CaPdO3 (space group P63mc)
functional: GGA-PBEsol
hole eff. mass (directional harmonic avg.): 1.998 m_e

Ba2SrPbS4 (space group P2/m, No. 10), with the lattice vectors of Ba2SrCaS4
functional: GLLB-SC
remark: doubtful
hole eff. mass (directional harmonic avg.): 0.610 m_e